Simulation summary

compound & case & functional & remark & result \\
\hline
amorphous In-Ga-Zn oxide (In:Ga:Zn = 2:1:1) & O atom (bonded to 2 In, 1 Ga and 1 Zn; 2.74 Å from the defect) at an O vacancy holding one H (charge +1; as H on metal; the missing O was bonded to 1 In and 2 Ga; nearest metals Ga at 1.7 Å, Ga at 2.2 Å, In at 2.3 Å, In at 3.0 Å and Zn at 3.4 Å) & r²SCAN & such values missed their lab check; a learned potential made the glass & oxygen-17 quadrupolar coupling C_Q -1.93 MHz; EFG asymmetry parameter η 0.71 \\
indium gallium oxide (amorphous, 2 In per 1 Ga) & O atom (bonded to 3 In and 1 Ga at 2.00 to 2.24 Å) (the lower in coupling of 2 such), sample 3, generated by quenching, no defect introduced & HSE06 on r2SCAN geometries & such values missed their lab check; a learned potential made the glass & oxygen-17 quadrupolar coupling C_Q -2.03 MHz \\
indium gallium oxide (amorphous, 1 In per 2 Ga) & O atom (bonded to 2 Ga; 1.65 Å from the defect) at interstitial H (charge +1; as a hydroxyl; nearest metals Ga at 2.4 Å, In at 2.8 Å, Ga at 2.8 Å, In at 3.0 Å and Ga at 3.1 Å) & HSE06 on r2SCAN geometries & such values missed their lab check; a learned potential made the glass & oxygen-17 quadrupolar coupling C_Q 5.29 MHz \\
a-InGaZnO$_4$ (cooling rate 3 K/ps) & O atom (bonded to 1 In, 2 Ga and 1 Zn; 2.64 Å from the defect) at an O vacancy with one H 3.4 Å away (charge -1; as H on metal; the missing O was bonded to 2 Ga and 2 Zn; the metals nearest to the vacant site are Zn at 1.3 Å, Zn at 1.6 Å, Ga at 2.3 Å, In at 2.8 Å and Ga at 3.2 Å) & HSE06 on r2SCAN geometries & such values missed their lab check; a learned potential made the glass; it may ionize in a larger cell; metals trap two of the electrons, and in HSE06 such forms are almost never as stable as charge +1 & oxygen-17 quadrupolar coupling C_Q 3.74 MHz \\
indium zinc oxide (amorphous, 2 In per 1 Zn) & O atom (bonded to 3 In and 1 Zn; 2.82 Å from the defect) at an O vacancy holding one H (charge -1; as H on metal; the missing O was bonded to 3 In; nearest metals In at 1.9 Å, In at 2.0 Å, In at 2.7 Å, Zn at 3.0 Å and Zn at 3.1 Å) & LAK on r2SCAN geometries & such values missed their lab check; a learned potential made the glass; it may ionize in a larger cell; metals trap two of the electrons, and in HSE06 such forms are almost never as stable as charge +1 & oxygen-17 quadrupolar coupling C_Q 1.98 MHz \\
non-crystalline In–Ga–Zn oxide with [In]:[Ga]:[Zn] = 3:2:1 & O atom (bonded to 2 In, 1 Ga and 1 Zn; to 2 In and 1 Ga without the defect; 3.47 Å from the defect) at an O vacancy holding two H (charge +2; as one H on metal and a hydroxyl; the missing O was bonded to 2 In, 1 Ga and 1 Zn; nearest metals Zn at 1.8 Å, Ga at 1.9 Å, In at 2.8 Å, In at 2.8 Å and In at 3.2 Å) & r²SCAN & such values missed their lab check; a learned potential made the glass & oxygen-17 quadrupolar coupling C_Q 3.07 MHz; EFG asymmetry parameter η 0.75 \\
gallium zinc oxide (amorphous, 2 Ga per 1 Zn) & O atom (bonded to 1 Ga and 2 Zn; 2.83 Å from the defect) at an O vacancy with one H 2.2 Å away (charge -1; as H on metal; the missing O was bonded to 2 Ga and 1 Zn; the metals nearest to the vacant site are Ga at 1.2 Å, Zn at 1.9 Å, Ga at 2.4 Å, Ga at 2.7 Å and Zn at 3.1 Å) & LAK on r2SCAN geometries & such values missed their lab check; a learned potential made the glass; metals trap two of the electrons & oxygen-17 quadrupolar coupling C_Q 5.27 MHz \\
gallium zinc oxide (amorphous, 5 Ga per 1 Zn) & O atom (bonded to 2 Ga and 1 Zn; 2.86 Å from the defect) at an O vacancy holding one H (charge +1; as H on metal; the missing O was bonded to 3 Ga; nearest metals Ga at 1.9 Å, Ga at 2.0 Å, Ga at 2.1 Å, Ga at 3.0 Å and Ga at 3.5 Å) & LAK on r2SCAN geometries & such values missed their lab check; a learned potential made the glass & oxygen-17 quadrupolar coupling C_Q 5.48 MHz \\
indium gallium oxide (amorphous, 1 In per 5 Ga) & O atom (bonded to 4 Ga; 2.24 Å from the defect) at an O vacancy (charge +2; the missing O was bonded to 3 Ga; nearest metals Ga at 1.6 Å, Ga at 2.0 Å, Ga at 2.1 Å, In at 2.9 Å and Ga at 3.6 Å) & LAK on r2SCAN geometries & such values missed their lab check; a learned potential made the glass & oxygen-17 quadrupolar coupling C_Q 3.72 MHz \\
amorphous In-Ga-Zn oxide (In:Ga:Zn = 2:1:3) & O atom (bonded to 1 In, 1 Ga and 1 Zn; 2.83 Å from the defect) at an O vacancy holding two H (charge +2; as one H on metal and a hydroxyl; the missing O was bonded to 2 In and 2 Zn; nearest metals In at 2.1 Å, In at 2.2 Å, Zn at 2.6 Å, Zn at 3.1 Å and Zn at 3.2 Å) & r²SCAN & such values missed their lab check; a learned potential made the glass & oxygen-17 quadrupolar coupling C_Q 5.03 MHz; EFG asymmetry parameter η 0.41 \\
amorphous Ga$_2$O$_3$ & O atom (bonded to 3 Ga at 1.87 to 2.05 Å), sample 5, generated by quenching, no defect introduced & r²SCAN & such values missed their lab check; a learned potential made the glass & oxygen-17 quadrupolar coupling C_Q -4.25 MHz; EFG asymmetry parameter η 0.40 \\
non-crystalline In–Ga–Zn oxide with [In]:[Ga]:[Zn] = 1:4:1 & O atom (bonded to 3 Ga; 2.83 Å from the defect) at an O vacancy holding one H (charge -1; as H on metal; the missing O was bonded to 1 In and 2 Ga; nearest metals Ga at 1.8 Å, Ga at 2.0 Å, In at 2.5 Å, Zn at 3.3 Å and Ga at 3.4 Å) & r²SCAN & such values missed their lab check; a learned potential made the glass; it may ionize in a larger cell; metals trap two of the electrons, and in HSE06 such forms are almost never as stable as charge +1 & oxygen-17 quadrupolar coupling C_Q 5.80 MHz; EFG asymmetry parameter η 0.14 \\
amorphous In-Zn oxide (In:Zn = 1:2) & O atom (bonded to 1 In and 4 Zn; to 1 In and 3 Zn without the defect; 2.89 Å from the defect) at an O vacancy holding one H (charge +1; as H on metal; the missing O was bonded to 1 In and 3 Zn; nearest metals Zn at 1.9 Å, Zn at 2.0 Å, In at 2.3 Å, Zn at 2.6 Å and Zn at 3.4 Å) & HSE06 on r2SCAN geometries & such values missed their lab check; a learned potential made the glass & oxygen-17 quadrupolar coupling C_Q -2.36 MHz \\
indium gallium oxide (amorphous, 1 In per 1 Ga) & O atom (bonded to 2 In and 1 Ga; 3.37 Å from the defect) at interstitial H (charge +1; as a hydroxyl; nearest metals Ga at 2.4 Å, Ga at 2.4 Å, In at 2.8 Å, In at 2.9 Å and Ga at 3.0 Å) & LAK on r2SCAN geometries & such values missed their lab check; a learned potential made the glass; includes a lasting rearrangement of the glass & oxygen-17 quadrupolar coupling C_Q 3.92 MHz \\
gallium zinc oxide (amorphous, 1 Ga per 2 Zn) & O atom (bonded to 1 Ga and 2 Zn; to 2 Ga and 2 Zn without the defect; 2.23 Å from the defect) at an O vacancy (charge 0; the missing O was bonded to 1 Ga and 3 Zn; nearest metals Ga at 1.4 Å, Zn at 2.0 Å, Zn at 2.4 Å, Zn at 2.5 Å and Ga at 3.4 Å) & r²SCAN & such values missed their lab check; a learned potential made the glass; includes a lasting rearrangement of the glass & oxygen-17 quadrupolar coupling C_Q 5.36 MHz; EFG asymmetry parameter η 0.84 \\
non-crystalline In–Ga–Zn oxide with [In]:[Ga]:[Zn] = 2:3:1 & O atom (bonded to 2 In and 1 Ga; 3.00 Å from the defect) at an O vacancy holding one H (charge +1; as H on metal; the missing O was bonded to 3 In; nearest metals In at 2.0 Å, In at 2.1 Å, In at 2.4 Å, Ga at 3.1 Å and Zn at 3.3 Å) & LAK on r2SCAN geometries & such values missed their lab check; a learned potential made the glass & oxygen-17 quadrupolar coupling C_Q 5.94 MHz \\
non-crystalline In–Ga–Zn oxide with [In]:[Ga]:[Zn] = 10:1:1 & O atom (bonded to 3 In; to 3 In and 1 Zn without the defect; 2.98 Å from the defect) at an O vacancy (charge +2; the missing O was bonded to 2 In and 1 Zn; nearest metals Zn at 1.9 Å, In at 2.2 Å, In at 2.3 Å, In at 3.2 Å and In at 3.5 Å) & r²SCAN & such values missed their lab check; a learned potential made the glass & oxygen-17 quadrupolar coupling C_Q 4.01 MHz; EFG asymmetry parameter η 0.30 \\
amorphous In-Ga-Zn oxide (In:Ga:Zn = 5:1:6) & O atom (of a hydroxyl; neighbours In at 2.14 Å (which has 5 O), In at 2.18 Å (6 O), In at 2.59 Å (6 O); H at 1.003 Å; 1.0 Å from the defect) at interstitial H (charge -1; as a hydroxyl; nearest metals In at 2.6 Å, In at 2.6 Å, In at 2.6 Å, Ga at 2.7 Å and Zn at 2.9 Å) & r²SCAN & such values missed their lab check; a learned potential made the glass; it may ionize in a larger cell; metals trap two of the electrons, and in HSE06 such forms are almost never as stable as charge +1; includes a lasting rearrangement of the glass; the sign means little, as η is near 1 & oxygen-17 quadrupolar coupling C_Q -3.75 MHz; EFG asymmetry parameter η 0.91 \\
non-crystalline In–Ga–Zn oxide with [In]:[Ga]:[Zn] = 1:2:1 & O atom (bonded to 2 Ga and 1 Zn; 2.92 Å from the defect) at an O vacancy (charge 0; the missing O was bonded to 2 Ga and 2 Zn; nearest metals Ga at 1.3 Å, Zn at 1.8 Å, Zn at 2.0 Å, Ga at 2.4 Å and Ga at 3.2 Å) & HSE06 on r2SCAN geometries & such values missed their lab check; a learned potential made the glass; includes a lasting rearrangement of the glass & oxygen-17 quadrupolar coupling C_Q 4.47 MHz \\